* unmodified RuAl (110) surface, ordered monolayer of the phosphonic acid C18H39O3P (R-PO(OH)2 → RPO3H* + ½ H2, R = octadecyl), molecular coverage 3.19 nm⁻², 2 per periodic cell: rev-vdW-DF2 (remark: this kind of calculation missed its lab check; r2SCAN+rVV10's magnetism here may be an artefact; such tilts were far too large) mean polar angle of the tail axes w.r.t. the surface normal 57 °